Simulation summary

Within DFT (r2SCAN), Sc3Cu3Ge2Si (P-62m) is found to have an elastic constant (C11) of 205 GPa, an elastic constant (C12) of 59.6 GPa, an elastic constant (C13) of 75.8 GPa, an elastic constant (C33) of 220 GPa and an elastic constant (C44) of 95.8 GPa. Within DFT (r2SCAN), SrHf2F10 (C2/c) is found to have a gap slope with pressure of 60.0 meV/GPa, a calculated gap slope with log volume of -2.57 eV, a calculated least direct gap slope with log volume of -2.57 eV and a hydrostatic bulk modulus of 42.9 GPa. Within r2SCAN+rVV10, Bi2ZnSr2 (Ibam, no. 72) is found to have a bulk modulus of 37 GPa. Bi3In2Sr2 (C2/m, no. 12) was studied in r2SCAN+rVV10, where its resistivity times mean free path along worst axis equals 229 ×10⁻¹⁶ Ω m².